Computed values

According to r²SCAN, ZnTe (space group F-43m) has a calculated electronic band gap of 1.8 eV. Experimentally, ZnTe (F-43m) has a band gap of 2.3 eV (bulk). According to SevenNet-0+D3(BJ) (machine-learned potential), Mg2SiO4 (space group Pbam) has a heat of formation of -2.8 eV per atom. As measured, Mg2SiO4 (forsterite, Pnma) has a formation enthalpy of -2176.9 kJ/mol, or -3.2232 eV/atom (298 K). At the HSE06@PBE level, Cd4HgZnS6 (space group Cm) (at 3 GPa) shows a calculated electronic band gap of 1.8 eV. According to GGA-PBEsol, 21R-SiC (space group R3m) (-1.6% biaxial strain in the (0001) plane) has a length of lattice vector a of 3.031 Å, a lattice parameter c of 53.08 Å, a crystal density of 3.310 g/cc, an average distance from each atom to its closest neighbor of 1.864 Å, a minimum distance from C to its nearest neighbors of 1.863 Å and a d_max from C to its first coordination shell of 1.890 Å. When unstrained SiC (21R, R3m) is measured, a = 3.079, c = 52.89 Å. When unstrained SiC (6H, P63mc) is measured, the density is 3.22 g/cm³ (ceramic, hot pressed, 92% 6H with minor other polytypes, minimal porosity). According to GGA-PBE, NaLiNb2O6 (space group R3) ((0001)-plane biaxial strain: +1.6%) has a strain along the (0001) plane normal of -0.703 %. According to BLYP, Si4Ge3Sn (space group P3m1) has an average volume per atom of 25 Å³/atom. At the HSE06@PBE level, Bi3SbSTe5 (space group P1) (+1.5% shear, axes [010] and [100]) shows a calculated electronic band gap of 0.6 eV. According to GGA-PBEsol, wurtzite CdS (space group P63mc) (at 3 GPa) has a minimum optical phonon frequency ω_min at the Γ point (imaginary modes negative) of 33.63 1/cm. At the RPBE level, BaSrHfZrO6 (space group P2/m) (at 6 GPa) (remark: doubtful) shows a reciprocal of the direction-averaged inverse hole effective mass of 1.473 m_e. At the GGA-PBE level, TaNb2C3 (space group P-3m1) (+2.4% uniaxial strain along [0001]) shows an avg. transverse strain εT of -0.597 %. At the PET-OMAD-S (machine-learned potential) level, Bi3Sb2Te5 (space group R-3m) shows an average volume per atom of 31 Å³/atom. At the GGA-PBE level, SiO2 (space group Fddd) shows an electron band mass of 0.55 m_e. In experiments on SiO2 (amorphous), the electron mass is 0.5 m_e (film, tunnelling effective mass, thermally grown thin oxide, Fowler-Nordheim tunnelling).